| Crystal | Symmetry | Case | Functional | Remark | Result |
|---|---|---|---|---|---|
| gaseous AlMe2(NHtBu) | - | name: (tert-butylamido)dimethylaluminium | G0W0@ωB97X-D3(BJ)//ωB97X-D3(BJ) | not checked against measurements | binding energy of the occupied level numbered 8 from the HOMO, degenerate sets counted once 13.9 eV; binding energy of the occupied level numbered 9 from the HOMO, degenerate sets counted once 14.4 eV; binding energy of the occupied level numbered 10 from the HOMO, degenerate sets counted once 15.4 eV; binding energy of the occupied level numbered 11 from the HOMO, degenerate sets counted once 16.0 eV; binding energy of the occupied level numbered 12 from the HOMO, degenerate sets counted once 18.3 eV; binding energy of the occupied level numbered 13 from the HOMO, degenerate sets counted once 21.7 eV |
| a-In-Zn-O (cation ratio In:Zn = 1:5) | - | In atom (neighbours O at 2.15, 2.16, 2.21, 2.22, 2.26 and 2.31 Å; nearest metal Zn at 2.98 Å; 5.68 Å from the defect) at an O vacancy holding one H (charge 0; as H on metal; the missing O was bonded to 1 In and 3 Zn; nearest metals Zn at 1.9 Å, Zn at 2.2 Å, Zn at 2.2 Å, In at 2.7 Å and Zn at 3.1 Å) | HSE06 on r2SCAN geometries | a learned potential made the glass; it may ionize in a larger cell; this form is never the stable one in HSE06 | integrated s spin density within the atom's PAW sphere 0.002 electrons; p-orbital spin population in the atom's PAW sphere 0.000 electrons; atomic d spin population ρ_d within the PAW radius 0.000 electrons |
| P6_3mc InN with a substitutional Si_In concentration of 4.5×10²⁰ cm⁻³ (1.39% of In sites) | - | non-SOC calculation, ordered array of neutral impurities, host at its undoped r2SCAN lattice constants | r²SCAN | not checked against measurements | doped-to-undoped band velocity ratio at the Fermi surface, corrected for supercell band folding 0.99; spectral weight retained by the unfolded band at E_F 98 %; Si contribution to the band at the Fermi level 0.3 %; band weight on replaced host atom (undoped, at FS) 0.6 % |
| polar orthorhombic (Pca21) HfO2 with Sc on 6.25% of the cation sites and W on 3.12% of the cation sites | - | all stresses relaxed to zero, one SQS model Hf29Sc2WO64, homogeneous (not domain-wall) switching with polar and spacer layers swapped | PBEsol | not checked against measurements | reaction energy of polarization switching, E_final − E_initial, without dopant rearrangement 1.3 meV per formula unit; half of the polarisation reversal 2P_s along the c-axis 54.1 μC/cm² |
| bare β-Si3N4(0001) | - | surface Si atom (bonded to 4 N; 0.6 Å below the adsorbate-free surface's top heavy atom) beside reacted MoF6 (split into F3Mo (on N) and 3 × F (on Si)), coverage 0.67 per nm² | PBEsol ΔSCF on r2SCAN+rVV10 geometries | its lab check passed, but had no case like this; the surface is metastable, as it has a lower form; other products may be lower | E_B(Si 2p3/2) (adsorbate-free surface E_vac = 0, calibrated to one experimental line) 107.49 eV; Si 2p3/2 CLS relative to the substrate component 0.76 eV |
| aqueous-phase HF attack that cleaves the Ge–O bond of the Ge-silicate model cluster GeF3-OSi(OH)3 | - | associative pathway, 3 additional explicit waters, etchant concentration 1 mol/L | ωB97M-V/SMD//B3LYP-D4 | this method missed its lab check | electronic energy of the fourth transition state relative to the separated reactants (Ge-O breaks and H transfer) -85.6 kJ/mol; electronic energy of the product complex relative to the isolated reactants -128.8 kJ/mol |
| second intermediate of Ge-O bond cleavage by H2O2 (O-O bond intact) in water, computed on the Ge(OGeH3)2(OH)-OGeH3 cluster model of GeO2 | - | 3 further explicit waters, etchant at 1 mol/L, associative path; at this point: adduct | ωB97M-V/SMD//B3LYP-D4 | - | Ge-O WBO (bond to leaving group) 0.41; central Ge atomic charge (IAO) 1.70 e; IAO partial charge of the leaving oxygen atom -0.78 e |
| trisilylamine adsorbed on Ge(100)-(2×1), with one OH and one H on each dimer, and every OH on the same side of the row | - | coverage 0.78 per nm², reacted: split into Si3NOH9 (with OH from the surface, unbound) and H (on Ge), 1 Si-H bond opened | ωB97M-V//r2SCAN+rVV10 | not checked against measurements; other products may be lower | reactive adsorption energy relative to the gas-phase molecule (negative = exothermic) -1.76 eV |
| Si(100)-(2×1):F with F–Si–Si–F dimers | - | surface Si atom (bonded to F and 2 Si, and to O of the adsorbate; 1.4 Å below the adsorbate-free surface's top heavy atom; one of 3 alike) beside reacted RuO4 (split into O2Ru (on Si) and 2 × O (on Si)), adsorption density 0.85 nm⁻² | HSE06 ΔSCF on r2SCAN+rVV10 geometries | its lab check passed, but had no case like this; other products may be lower | E_B(Si 2p3/2) (adsorbate-free surface E_vac = 0, calibrated to one experimental line) 107.62 eV; Si 2p3/2 CLS relative to the substrate component 1.90 eV |
| short-circuited W(110)/HfO2(001)/W(110) capacitor with a polar Pca2_1 film | - | 8 cation planes thick, bcc W strained to fit the film, abrupt single-domain model, polarization counted from cubic fluorite, with 1/2 O added for each outermost cation at its top interface, polarized away from the top interface | TASK on r2SCAN+rVV10 geometries | the same calculation in HSE06 missed its lab check | Schottky barrier for electrons Φ_Bn (P away from the contact) 2.54 eV; conduction-band offset from the electrode Fermi level (P toward the interface) 2.85 eV; hole injection barrier at the electrode from which the polarization points away 3.31 eV; hole Schottky barrier height with polarization pointing toward the interface 3.00 eV |
| adsorbed Mo monomer on Ta(110) stretched biaxially by 1.5% | - | - | transition-state theory on PBEsol with r2SCAN+rVV10's prefactor | not checked against measurements | hop frequency per pathway in the easiest direction at 25 °C 6.0 s⁻¹; hop frequency per pathway in the easiest direction at 100 °C 1300 s⁻¹; hop frequency per pathway in the easiest direction at 250 °C 640000 s⁻¹; hop frequency per pathway in the easiest direction at 400 °C 1.9e+07 s⁻¹ |
| trigonal intermetallic Ni2Al3 | P-3m1 | Y diffusing by the vacancy mechanism, at a Ni lattice site with a paired Ni vacancy, rich limits bounded by the pure elements or by spontaneously forming vacancies, no competing compounds included | optB86b-vdW on r2SCAN geometries | the same calculation in r2SCAN missed its lab check; diffusion in real samples may be far faster | diffusion activation energy at the equilibrium vacancy concentration under Ni-rich conditions 3.61 eV; diffusion activation energy at the equilibrium vacancy concentration under Al-rich conditions 2.06 eV |
| monoclinic ZrO2 | P2_1/c | Al–Ta complex (Al_Zr–Ta_Zr), charge -1, spin 1/2, about C1 symmetry, nucleus: O with 1 Ta at 2.02 Å and 2 Zr at 2.08 to 2.11 Å, 2.02 Å from the atom with the most spin | HSE06 | - | p-orbital spin population in the atom's PAW sphere 0.004 electrons |
| am-InGaZnO4 | - | metal atom (of those within 4 Å) whose 1s level changes most at interstitial H (charge +1) | LAK on r2SCAN geometries | such values missed their lab check; a learned potential made the glass; some sites aren't minima in HSE06; some sites include a lasting rearrangement of the glass | mean absolute ⁶⁷Zn NQCC (C_Q) across 27 sites where that atom is Zn 24.3 MHz; minimum magnitude of the ⁶⁷Zn quadrupolar coupling constant C_Q over 27 sites where that atom is Zn 8.9 MHz; unsigned ⁶⁷Zn QCC (C_Q), max. over 27 Zn sites 52.3 MHz; 1σ spread in the magnitude of C_Q(⁶⁷Zn) across 27 Zn sites 9.7 MHz; mean magnitude of the nuclear quadrupole coupling constant C_Q of ⁶⁷Zn over the 9 sites bonded to 5 O 16.1 MHz |
| Si dangling bond back-bonded to three Si atoms near the HfO2/Si(001) interface | - | 0.6 Å into the Si from interface 1, the upper (001) face of Si against HfO2, total charge 0, reaction: Si-H + H′2 → Si-H′ + HH′ | HISS | one path at one site in one model; an end point may not be fully relaxed; the same calculation in HSE06 missed its lab check | reactant-state energy measured from the neutral passivated site and a gas-phase H2 molecule at infinite separation 0.32 eV; energy of the final configuration relative to an isolated uncharged passivated centre and one H2 molecule in vacuum 0.42 eV |
| gaseous MoF3Cl2 | - | name: dichlorotrifluoromolybdenum | G0W0@ωB97X-D3(BJ)//ωB97X-D3(BJ) | not checked against measurements | binding energy of the occupied level numbered 1 from the HOMO, degenerate sets counted once 10.1 eV; binding energy of the occupied level numbered 2 from the HOMO, degenerate sets counted once 11.8 eV; binding energy of the occupied level numbered 3 from the HOMO, degenerate sets counted once 12.2 eV; binding energy of the occupied level numbered 4 from the HOMO, degenerate sets counted once 13.1 eV; binding energy of the occupied level numbered 5 from the HOMO, degenerate sets counted once 13.3 eV; binding energy of the occupied level numbered 6 from the HOMO, degenerate sets counted once 13.4 eV |
| N/Ru(10-11) penetration TS | - | 1.5 nitrogen atoms nm⁻², on the path linking the energetically preferred surface and subsurface (to 2.15 Å depth) positions | rev-vdW-DF2 | - | maximum relaxation distance of any host atom 0.95 Å; E_strain(host) 2.17 eV |
| amorphous HfO2 bearing 6.7 OH groups per square nanometer | - | Ta atom (in C12H29N3Ta; bonded to 3 N, and to 2 O of the surface) of the adsorbed product of the step O-H* + Ta(NtBu)(NEt2)3 → O-Ta(NtBu)(NEt2)2* + HNEt2, adsorption density 0.84 nm⁻² | r2SCAN ΔSCF on r2SCAN+rVV10 geometries | its lab check passed, but had no case like this; one small patch, and a learned potential made the glass; its calibration, in a metal, may not carry over; the product may have lower forms; less sure for a transition metal in a compound | E_B(Ta 4f7/2) (adsorbate-free surface E_vac = 0, calibrated to one experimental line) 28.57 eV |
| diffusion of the pair of substitutional Ru and a vacancy on Al sites along the Σ5 (310)[001] symmetric tilt grain boundary in CsCl-type RhAl | - | - | r²SCAN | not checked against measurements; not relaxed in its magnetic state | migration energy barrier in the [001] direction 0.76 eV |
| amorphous indium gallium zinc oxide with an atomic ratio of In:Ga:Zn = 10:1:1 | - | In atom (neighbours O at 2.04, 2.08, 2.18, 2.24, 2.27 and 2.53 Å; nearest metal In at 3.12 Å), defect-free quenched configuration #5 | HSE06 ΔSCF on r2SCAN geometries | not checked against measurements; a learned potential made the glass | In 3d core-level binding energy shift relative to the In average in the defect-free film -0.28 eV |
| SrTiO3(001) (tetragonal, SrO-terminated), starting from the bare surface, with 2.5 O per square nanometre exchanged for 2 Cl apiece | - | reaction O(surface) + Cl2(g) → 2 Cl(surface) + 1/2 O2(g), 1.21 nm² slab cell | r2SCAN+rVV10 | not checked against measurements; a rebuilt layer, which a real surface needn't reach | mean differential reaction energy over the range from zero to this coverage -2.56 eV |
| gaseous OsH3 | - | name: osmium trihydride | binary-encounter-Bethe (BEB) theory on G0W0 levels//ωB97X-D3(BJ) | not checked against measurements | total electron impact ionisation cross-section at 10 eV 0.433 Å²; total electron impact ionisation cross-section at 12 eV 1.12 Å²; total electron impact ionisation cross-section at 15 eV 2.70 Å²; total electron impact ionisation cross-section at 20 eV 4.92 Å²; total electron impact ionisation cross-section at 30 eV 7.38 Å²; total electron impact ionisation cross-section at 50 eV 8.86 Å² |
| a single Bi adatom on bare GaN(10-10) | - | unreacted with the surface | rev-vdW-DF2 | the same calculation in r2SCAN+rVV10 missed its lab check | binding energy relative to the free atom (positive = bound) 2.27 eV |
| w-ZnO:Mn with Mn at 16.7% of cation sites | - | zero stress, single Zn40Mn8O48 SQS, lowest-energy unconstrained switching path found, 48 f.u. reversed | PBEsol | not checked against measurements; a structure has almost no gap, so the k-mesh may be too coarse; an electronic state is unsure | polarisation switching barrier 56.3 meV per formula unit |